DFT results

r²SCAN predicts that the Ge_Cu + O_i defect complex in copper (Fm-3m) (supercell with 108 lattice sites) (remark: not checked against measurements) has a binding energy (most stable structure identified, positive for attraction and negative for repulsion) of -0.002 eV.

PBEsol on rescaled r2SCAN geometries predicts that the Cl-F complex (substitutional Cl and off-center substitutional F on two Mo sites) in molybdenum (Im-3m) (supercell with 108 lattice sites) (remark: the same calculation in r2SCAN missed its lab check on indium's pairs in Cu and Ag; may include binding to the vacancy beside F; the two sharing one site, which wasn't tried, may be lower; the interaction reaches far, so further shells and periodic images may matter) has a binding energy (most stable structure identified, positive for attraction and negative for repulsion) of 1.551 eV.